Computed values

Within r2SCAN, Pt4AlSi (P4/nmm) is found to have a ρph(300 K) along the best-conducting direction (r2SCAN) of 2.66 micro-ohm cm, a maximum-to-minimum directional resistivity ratio from the r²SCAN functional of 1.15, a phonon contribution to the resistivity at 77 K (Ziman formula, r2SCAN meta-GGA) of 0.46 micro-ohm cm, a temperature coefficient of the phonon-limited resistivity at room temperature in r2SCAN of 0.371 % per K, a Drude momentum relaxation time at room temperature calculated with r²SCAN of 45.4 fs and an unscreened plasma frequency ωp from the r²SCAN functional of 6.24 eV.